DFT results

According to PBEsol, the (100) surface of Ag2CeYSe4 [C2/m] (18.5 Å film) has a surface energy of 0.2 J/m2.
At the PBEsol level, an As atom occupying a Te lattice site (AsTe) (site 3 of 6) in a sheet of BiSb3Te6 (substitution level 1/18) shows a substitution energy of 0.7 eV.